Computed values

ErRu2Si2 (I4/mmm), (100) surface, 6.2 Å film / PBEsol / surface energy: 2.32 J/m²
SnTi2O6 (P-31m, trigonal), (11-20) slab, slab thickness = 10.0 Å / LDA (remark: doubtful: it includes the strain energy of another functional's geometry) / surface energy: 1.39 J/m²
Sc3Te2Se2 (C2/m, monoclinic), (1 1 0) slab, slab thickness = 11.1 Å / HSE06 (remark: doubtful: it includes the strain energy of another functional's geometry) / surface energy: 0.60 J/m²
In4GaAs5 (I-4), (100) surface, 4.7 Å film / HSE06 (remark: doubtful: it includes the strain energy of another functional's geometry) / surface energy: 0.94 J/m²
PoSe3 (Im-3m, cubic), (0 0 1) slab, slab thickness = 14.7 Å / HSE06 (remark: doubtful: it includes the strain energy of another functional's geometry) / surface energy: 0.09 J/m²
TaZrAlO6 (P4_2nm, tetragonal), (1 0 0) slab, slab thickness = 4.7 Å / MS0 (remark: doubtful: it includes the strain energy of another functional's geometry) / surface energy: 1.11 J/m²
Ta2BaO6 (C2/m, monoclinic), (1 1 0) slab, slab thickness = 14.3 Å / SG4 (remark: doubtful: it includes the strain energy of another functional's geometry) / surface energy: 0.61 J/m²
VSn2 (P6422), (0001) surface, 12.1 Å film / r²SCAN (remark: doubtful) / surface energy: 0.56 J/m²
B3NPAs (Cm), (010) surface, 7.4 Å film / r²SCAN / surface energy: -0.07 J/m²
ScZnSn (Pnma), (010) surface, 4.3 Å film / PBEsol / surface energy: 1.12 J/m²
SrMg2PtGe (I4mm), (100) surface, 6.6 Å film / r²SCAN / surface energy: 1.08 J/m²
Zn3FeSc4 (P4/mmm, tetragonal), (1 1 0) slab, slab thickness = 11.3 Å / HSE06 (remark: doubtful: it includes the strain energy of another functional's geometry) / surface energy: 1.15 J/m²